Formula  Symmetry  Case  Theory  Remark  Result
zinc-blende SiGe  F-43m  vacancy of Ge next to a vacancy of Si, an ordered alloy, charge +1, spin 1/2, about Cs symmetry, nucleus: Ge with 3 Si at 2.38 to 2.40 Å, 6.11 Å from the atom with the most spin  DD-PBE0 on HSE06 geometries  -  net spin on the atom (in its Voronoi cell) 0.202 electrons
α-quartz silicon(IV) oxide  P3<sub>2</sub>21, #154  Si-site Mg adjacent to Si-site B, charge -2, spin 1/2, about C1 symmetry, nucleus: Si with 4 O at 1.59 to 1.64 Å, 3.73 Å from the atom with the most spin  HSE  -  net spin on the atom (in its Voronoi cell) 0.000 electrons
m-hafnium(IV) oxide  -  O-site N adjacent to Hf-site Mg, charge +2, spin 1/2, on the O site with 3 Hf at a mean 2.08 Å, about C1 symmetry, nucleus: Hf with 7 O at 2.07 to 2.26 Å, 3.31 Å from the atom with the most spin  PBEsol on HSE06 geometries  -  net spin on the atom (in its Voronoi cell) 0.011 electrons
cubic gallium monoarsenide  -  interstitial C atom, charge +1, spin 1/2, about C2v symmetry, nucleus: Ga with 4 As at 2.44 to 2.45 Å, 7.33 Å from the atom with the most spin, mean of 4 alike  HSE  -  net spin on the atom (in its Voronoi cell) 0.003 electrons; net p spin on the atom (in its PAW sphere) 0.001 electrons
4H-carborundum  P6<sub>3</sub>mc, #186  C self-interstitial adjacent to Si-site B, 4H polytype, charge 0, spin 1/2, on the hexagonal site of Si, about Cs symmetry, nucleus: Si with 4 C at 1.87 to 1.94 Å, 2.94 Å from the atom with the most spin, mean of 2 alike  DD-PBE0 on HSE06 geometries  -  net spin on the atom (in its Voronoi cell) 0.034 electrons
beta-gallium sesquioxide  C2/m, #12  Ga-site Mn, charge 0, spin 2, on the Ga site with 6 O at a mean 2.00 Å, about C1 symmetry, nucleus: Mn with 6 O at 1.92 to 2.21 Å, part of the defect and with the most spin  HSE  -  net spin on the atom (in its Voronoi cell) 3.775 electrons; net s spin on the atom (in its PAW sphere) 0.022 electrons; net p spin on the atom (in its PAW sphere) 0.027 electrons; net d spin on the atom (in its PAW sphere) 3.712 electrons
c-elemental silicon  -  interstitial Fe atom adjacent to a substitutional Al atom, charge +1, spin 2, about Cs symmetry, nucleus: Si with 4 Si at 2.36 to 2.40 Å and 1 Fe at 2.90 Å, 2.9 Å from the atom with the most spin, mean of 2 alike  PBEsol on HSE06 geometries  -  net spin on the atom (in its Voronoi cell) 0.013 electrons
α-Al2O3  R-3c  N on O's site next to a vacancy of O, charge +2, spin 1/2, about C1 symmetry, nucleus: Al with 4 O at 1.75 to 1.96 Å and 1 N at 1.86 Å, 1.86 Å from the atom with the most spin  r2SCAN on HSE06 geometries  -  net spin on the atom (in its Voronoi cell) -0.006 electrons
HfZrO4  Pc  Ga on Hf's site, polar orthorhombic phase, Hf and Zr in alternate (001) planes, charge -2, spin 1/2, about C1 symmetry, nucleus: Hf with 7 O at 2.01 to 2.28 Å, 3.57 Å from the atom with the most spin  HSE  this charge is never the stable one  net spin on the atom (in its Voronoi cell) 0.011 electrons; net d spin on the atom (in its PAW sphere) 0.011 electrons
monoclinic zirconium(IV) oxide  P2<sub>1</sub>/c, #14  oxygen divacancy, charge -1, spin 1/2, on the O site with 4 Zr at a mean 2.21 Å and the O site with 4 Zr at a mean 2.21 Å, about Ci symmetry, nucleus: Zr with 7 O at 2.03 to 2.29 Å, 3.93 Å from the atom with the most spin, mean of 2 alike  DD-PBE0 on HSE06 geometries  -  net spin on the atom (in its Voronoi cell) 0.002 electrons
wurtzite aluminium nitride  -  N-site Ge, charge 0, spin 1/2, about C1 symmetry, nucleus: Al with 4 N at 1.87 to 1.90 Å, 4.83 Å from the atom with the most spin  PBEsol on HSE06 geometries  -  net spin on the atom (in its Voronoi cell) 0.007 electrons
ZrSiO4  I41/amd  vacancy of Si, charge -3, spin 1/2, about Cs symmetry, nucleus: Zr with 8 O at 1.91 to 2.37 Å, 4.52 Å from the atom with the most spin  DD-PBE0 on HSE06 geometries  this charge is never the stable one  net spin on the atom (in its Voronoi cell) 0.001 electrons
C  Fd-3m  Cu on C's site, charge -2, spin 1/2, about Cs symmetry, nucleus: C with 4 C at 1.53 to 1.55 Å, 3.97 Å from the atom with the most spin  r2SCAN on HSE06 geometries  -  net spin on the atom (in its Voronoi cell) 0.022 electrons
hafnon (hafnium(IV) silicate)  -  O-site F, charge 0, spin 1/2, about Cs symmetry, nucleus: Si with 3 O at 1.61 to 1.62 Å and 1 Si at 2.66 Å, with the most spin  r2SCAN on HSE06 geometries  this charge is never the stable one  net spin on the atom (in its Voronoi cell) 0.445 electrons
wurtzite gallium mononitride  P6<sub>3</sub>mc, #186  interstitial Ni atom, charge +1, spin 1/2, about Cs symmetry, nucleus: Ga with 4 N at 1.90 to 2.10 Å and 1 Ni at 2.31 Å, 2.31 Å from the atom with the most spin, mean of 2 alike  r2SCAN on HSE06 geometries  -  net spin on the atom (in its Voronoi cell) -0.002 electrons
beta-Si3N4  P63/m  Ga on Si's site, charge 0, spin 1/2, about Cs symmetry, nucleus: Si with 4 N at 1.73 to 1.74 Å, 3.35 Å from the atom with the most spin, mean of 4 alike  PBEsol on HSE06 geometries  -  net spin on the atom (in its Voronoi cell) 0.001 electrons